Crystal	Symmetry	Theory	Result
Ag3AuSn6	P21/c	r2SCAN	Ag 4d PDOS per atom integrated over occupied states 9.8; Ag 4d-band center vs. E_F (occupied states) -5.27 eV; Au 5d PDOS per atom integrated over occupied states 9.6; Au 5d-band center vs. E_F (occupied states) -5.20 eV; Sn 5s PDOS per atom integrated over occupied states 1.7; Sn 5s-band center vs. E_F (occupied states) -6.95 eV
Ac6CrGe2S14	#1	r²SCAN+rVV10	Cr 3d PDOS per atom integrated over occupied states 4.7; centre of gravity of the occupied Cr 3d states with respect to the top of the valence band -1.87 eV; Ac 6d PDOS per atom integrated over occupied states 1.8; Ac 5f PDOS per atom integrated over occupied states 0.4; centre of gravity of the occupied Ac 5f states with respect to the top of the valence band -3.09 eV; Ge 4s PDOS per atom integrated over occupied states 1.2
Br6HgIn2Na2	#12	r²SCAN+rVV10	Hg 5d PDOS per atom integrated over occupied states 10; centre of gravity of the occupied Hg 5d states with respect to the top of the valence band -4.17 eV; In 5s PDOS per atom integrated over occupied states 1.1; centre of gravity of the occupied In 5s states with respect to the top of the valence band -5.19 eV; In 5p PDOS per atom integrated over occupied states 1.5; Br 4p PDOS per atom integrated over occupied states 5.5
TmPd2In	Fm-3m	r2SCAN	In 5p PDOS per atom integrated over occupied states 2.3; In 5p-band center vs. E_F (occupied states) -2.82 eV